Simulation summary

compound & case & theory & remark & shortest Ga-Cu distance from the solute [Å] & Bader charge of the Ga solute [e] & Voronoi volume of the Ga solute [Å³] \\
\hline
Ga at the Cu/TiN coincidence phase boundary with (111) planes facing each other and N-terminated TiN & most favorable segregation site, 1 solute per 0.66 nm², supercell with 4:3 surface cells, rotation angle 30°, in-plane strains in TiN of -2.4% and -2.4% & r2SCAN & an idealized interface, with no sites tried inside the TiN & 2.45 & 0.29 & 11.6 \\